First-principles data

PBEsol gives the (110) facet of tetragonal Mn2Au3Al (space group P4mm) (4.8 Å thick film) (remark: doubtful) a near-Fermi-level density of states (DOS, window half-width ≈ 0.2 eV) of 0.461 states/eV per atom and a spin polarization near the Fermi level of -19.37 %.
LDA gives the V_Hf^{0} defect (14-fold site) in hexagonal Hf6Zr2Mn (space group P-62m) (27-atom supercell, elemental reference states) (remark: doubtful: it includes the strain energy of another functional's geometry) an E_f of 3.32 eV.
r²SCAN+rVV10 predicts that the V_Co^{0} defect (next to 9 Co and 3 Pd) in rhombohedral Co3PtPd (space group R3m) (35 atoms/cell) has a near-Fermi-level density of states (DOS, window half-width ≈ 0.4 eV) of 0.888 states/eV per atom, a spin polarization near the Fermi level of -66.33 %, a net spin magnetic moment per cell of 43.12 μ_B and a highest spin moment of any atom of 2.131 μ_B.
HSE06 predicts that the (100) facet of orthorhombic SrNi4P2 (space group Cmmm) (9.7 Å thick film) has an E_vac − E_F of 4.11 eV.
LDA gives the As_Se defect in tetragonal ordered ZnS0.5Se0.25Te0.25 (space group I-4) (sublattice concentration 1/5) (remark: doubtful: the moment doesn't fit the electron count, so bands are partly filled on this k-mesh) a net spin magnetic moment per cell of 0.856 μ_B and a highest spin moment of any atom of 0.144 μ_B.
r²SCAN gives a (110) film of MgY2Sc (about 7 Å thick, with Al for the outermost Mg) a near-Fermi-level density of states (DOS, window half-width ≈ 0.2 eV) of 1.358 states/eV per atom.
MGGAC predicts that the Ag_Al^{0} defect in cubic YAuAgAl (space group F-43m) (32 atoms/cell) has a near-Fermi-level density of states (DOS, window half-width ≈ 0.4 eV) of 0.394 states/eV per atom.
HSE12s gives the (010) facet of monoclinic Sn5GeSe6 (space group C2/m) (12.5 Å thick film) an electron affinity (EA) of 3.75 eV.
HSE06 gives the V_Ni^{0} defect (site 2 of 4) in orthorhombic La2Ni9Si (space group Cmmm) (36 atoms/cell) a near-Fermi-level density of states (DOS, window half-width ≈ 0.4 eV) of 0.487 states/eV per atom.
r²SCAN gives orthorhombic Mn6Rh5Pd (space group Cmmm) a lowest zone-center optical phonon frequency (negative if imaginary) of 106.0 cm⁻¹.
PBEsol predicts that monoclinic PdTe5 (space group P2/m) has a volume per atom of 27.7 Å³ per atom.
PBEsol predicts that the (11-20) facet of rhombohedral Ta7Mo (space group R-3m) (11.5 Å thick film) has a specific surface energy of 2.68 J/m^2.
HSE12s predicts that tetragonal ordered Zr0.5Ti0.5Fe (space group P4/mmm) has a near-Fermi-level density of states (DOS, window half-width ≈ 0.2 eV) of 0.164 states/eV per atom and a mean Fermi velocity ⟨v_F⟩ of 5.618 10⁵ m/s.
optB88-vdW predicts that the (110) surface of Sr3Cu4Al2 (space group C2/m) (16.0 Å film) has a near-Fermi-level density of states (DOS, window half-width ≈ 0.2 eV) of 0.639 states/eV per atom.
PBEsol gives the V_Ni^{0} defect (next to 4 Co, 4 Mn and 4 Ni) in tetragonal Mn2Co3Ni3 (space group P4mm) (32-atom supercell, elemental reference states) (remark: doubtful) an E_f of 1.96 eV.
PET-OMAD-S (machine-learned potential) predicts that BaIr2Sn2 (space group I4/mmm) has a heat of formation of -0.37 eV/atom.
PET-MAD-S 1.6 (machine-learned potential) gives the (100) facet of orthorhombic ordered Ta0.5Nb1.5C (space group Pmn21) (9.2 Å thick film) a specific surface energy of 3.36 J/m^2.
HSE06 gives the Cu_i^{0} defect in hexagonal BeY3CrS7 (space group P63) (24 atoms/cell) (remark: not the ground state; doubtful: the moment doesn't fit the electron count, so bands are partly filled on this k-mesh) a calculated largest energy gap near the Fermi level of 1.250 eV, a calculated gap between the highest occupied and lowest unoccupied levels of 0.000 eV, a net spin magnetic moment per cell of 6 μ_B and a highest spin moment of any atom of 2.974 μ_B.
r²SCAN predicts that cubic V4CuTe8 (space group F-43m) has a length of lattice vector a of 10.98 Å, a crystallographic density D_x of 6.454 g/cm³, an average distance from each atom to its closest neighbor of 2.622 Å and a minimum distance between any two atoms of 2.559 Å.
PBEsol+DMFT gives tetragonal MnFeGa (space group I4mm) a largest persistent d-electron local moment in the paramagnet of 0.726 μ_B, a highest instantaneous on-site magnetic moment of the d electrons of 2.169 μ_B and a ratio of the quasiparticle effective mass to the band mass of 1.891.
r²SCAN predicts that Ag substituting for Te in alpha-TeO2 (space group P41212) (1 in 16) has a net spin magnetic moment per cell of 1 μ_B and a highest spin moment of any atom of 0.107 μ_B.
SCAN predicts that the V_Si^{0} defect (site 3 of 6) in monoclinic SnSi6 (space group C2/m) (supercell of 42 atoms, under tin-rich conditions) (remark: doubtful: it includes the strain energy of another functional's geometry) has an E_f of 2.37 eV.
PBEsol gives the P_Se defect (site 3 of 3) in monoclinic In6GaTe4Se3 (space group Cm) (sublattice concentration 1/9) a near-Fermi-level density of states (DOS, window half-width ≈ 0.4 eV) of 0.398 states/eV per atom.
r²SCAN gives the Nb_Ti defect in monoclinic TiSi2 (space group C2/c) (sublattice concentration 1/10) a ΔE_sub of 0.39 eV.
vdW-DF2 predicts that tetragonal Fe5Al4Si (space group P4/mmm) has a near-Fermi-level density of states (DOS, window half-width ≈ 0.2 eV) of 1.044 states/eV per atom, a spin polarization near the Fermi level of -46.76 % and a highest spin moment of any atom of 0.655 μ_B.
PBEsol gives HfZrTa2Nb2 (space group Cm) a calculated bandgap energy of 0.00 eV.
HSE06 predicts that the Cd_Ca defect in tetragonal ordered Sr0.5Ca0.5RhGe (space group P4mm) (sublattice concentration 1/4) has a ΔE_sub of 1.07 eV.
OFR2 predicts that the Ag_Au defect (12-fold site) in tetragonal MgAu5Bi (space group P4/mmm) (sublattice concentration 1/20) has a near-Fermi-level density of states (DOS, window half-width ≈ 0.4 eV) of 0.356 states/eV per atom.
r²SCAN gives the S_As defect (site 2 of 5) in monoclinic Ga2Al4As5Sb (space group Cm) (sublattice concentration 1/15) (remark: doubtful) a ΔE_sub of 0.36 eV.
HSE06 predicts that the (100) surface of MgAg2GeSe4 (space group I-4) (14.8 Å film) has a calculated minimum direct energy gap of 1.789 eV.
LDA gives the (010) facet of alpha-Li2IrO3 (4.2 Å thick film) a near-Fermi-level density of states (DOS, window half-width ≈ 0.2 eV) of 0.788 states/eV per atom.
HSE06 gives the Bi_Te defect (next to 1 Hg and 3 Zn) in monoclinic BeHg3Zn2Te6 (space group Cm) (sublattice concentration 1/18) a calculated largest energy gap near the Fermi level of 0.848 eV and a calculated gap between the highest occupied and lowest unoccupied levels of 0.000 eV.